{"compound": "hexagonal CoTa3Se6", "space_group": "P6322, no. 182", "method": "r2SCAN", "E_form [eV/atom]": -0.84}